## Ag$_2$BrCl$_3$ (space group Pm, monoclinic), 2D form, 1 layer
r²SCAN+D3(BJ) results
cleavage energy: 0.29 J/m²

## actinium oxybromide (space group P4/nmm, tetragonal), neutral oxygen vacancy ($\mathrm{V_{O}}$), 24-atom cell, from the pure elements
MACE-MPA-0+D3(BJ) (machine-learned potential) results
formation energy: 6.93 eV

## Ni$_3$Pt$_4$Co$_2$ (space group C2/m, monoclinic)
MACE-MPA-0 (machine-learned potential) results
formation energy: -0.05 eV per atom

## Ir$_2$Fe(100) surface (space group C2/m, monoclinic), 9.3 Å film
HSE12s results
remark: not the ground state
calculated band gap: 0.00 eV

## Pd$_4$Ge(100) surface (space group Cmmm, orthorhombic), 4.0 Å film
mBEEF results
remark: doubtful: it includes the strain energy of another functional's geometry
surface energy: 1.20 J/m²

## RuLiO$_3$(001) surface (space group Pnma, orthorhombic), 7.5 Å film
DFT (PBEsol) results
density of states within about 0.2 eV of the Fermi level: 0.406 states/eV per atom

## AgIr$_2$Mg$_3$, thin (110)-oriented layer, about 11 Å thick (on the ordered crystal's own axes), with Cu for the outermost Ag
HSE06 hybrid DFT results
calculated band gap: 0.00 eV

## TaZrCrC$_3$ (space group Imm2, orthorhombic)
r²SCAN+rVV10 results
density of states within about 0.2 eV of the Fermi level: 0.268 states/eV per atom
spin polarisation near the Fermi level: 40.38 %
largest spin moment on one atom: 2.375 μB

## ZnCdSeTe (space group P1, triclinic), neutral zinc vacancy ($\mathrm{V_{Zn}}$) (site 1 of 4), 32-atom cell
r2SCAN meta-GGA results
calculated widest gap near the Fermi level: 1.008 eV
calculated gap between filled and empty levels: 0.000 eV

## Hf$_3$Ba$_2$O$_8$ (space group C2/m, monoclinic)
HSE06 hybrid DFT results
calculated widest gap near the Fermi level: 5.756 eV
calculated gap between filled and empty levels: 5.756 eV

## ZnHgMg$_2$S$_4$ (space group P3m1, trigonal)
PET-MAD-S 1.6+D3(BJ) (machine-learned potential) results
bulk modulus: 63 GPa

## In6GaN2As5 (space group Cm), Ti substituting for In (site 2 of 6), 1 in 18
r²SCAN+rVV10 results
density of states within about 0.4 eV of the Fermi level: 0.131 states/eV per atom
spin polarisation near the Fermi level: 19.16 %
net spin moment of the cell: 0.237 μB
largest spin moment on one atom: 0.209 μB

## AlZnIr$_2$ (space group Fm$\bar{3}$m, cubic)
r²SCAN-L results
remark: doubtful: it includes the strain energy of another functional's geometry
formation energy: -0.63 eV per atom

## Pt$_2$Sn$_2$S$_3$Se$_5$ (space group P3m1, trigonal)
DFT-LDA results
density of states within about 0.4 eV of the Fermi level: 0.174 states/eV per atom

## Ru$_3$TaTi$_2$(010) surface (space group Cmmm, orthorhombic), 13.0 Å film
r2SCAN meta-GGA results
surface energy: 2.49 J/m²

## Zn$_3$Pt$_2$Ge$_2$ (space group P6$_3$/mmc, hexagonal), aluminum substituting for zinc ($\mathrm{Al_{Zn}}$) (9-fold site), 1 in 18
r2SCAN meta-GGA results
lattice constant a: 4.208 Å
lattice constant c: 15.11 Å
mean distance from the doped site to its 9 nearest neighbours: 2.650 Å
change in volume per atom: 0.092 %

## Ge2PtS2Te2, neutral Pt vacancy in a sheet, 35-atom cell, from the pure elements
DFT (PBEsol) results
formation energy: 2.59 eV

## wolframite-type magnesium molybdate, calcium substituting for magnesium ($\mathrm{Ca_{Mg}}$), 1 in 4
HSE06 hybrid DFT results
remark: doubtful: it includes the strain energy of another functional's geometry
substitution energy: -0.66 eV

## FeMnTa$_2$(110) surface (space group P4/mmm, tetragonal), 8.6 Å film
HSE06 hybrid DFT results
density of states within about 0.2 eV of the Fermi level: 0.479 states/eV per atom
spin polarisation near the Fermi level: 4.57 %
largest spin moment on one atom: 3.706 μB

## CoSb2-type iridium dinitride, tantalum substituting for iridium ($\mathrm{Ta_{Ir}}$), 1 in 12
r²SCAN+D3(BJ)-ATM+SOC results
substitution energy: -2.12 eV

## InZnAu$_4$Sr(100) surface (space group I$\bar{4}$m2, tetragonal), 10.6 Å film
r2SCAN meta-GGA results
mean distance to the nearest neighbour: 2.789 Å
distance between the film's outermost nuclei: 9.820 Å
shortest distance between two atoms: 2.721 Å

## Ti2Mo2N3 (space group I4/mmm), (100) surface, 4.2 Å film
r2SCAN meta-GGA results
work function: 3.03 eV

## Ag$_2$PdCa$_3$ (space group P4/mmm, tetragonal), neutral calcium vacancy ($\mathrm{V_{Ca}}$) (14-fold site), 24-atom cell, from the pure elements
DFT-LDA results
remark: doubtful: it includes the strain energy of another functional's geometry
formation energy: 1.93 eV

## AgPdSc(110) surface (space group I4mm, tetragonal), 9.7 Å film
DFT (PBEsol) results
remark: doubtful
density of states within about 0.2 eV of the Fermi level: 0.623 states/eV per atom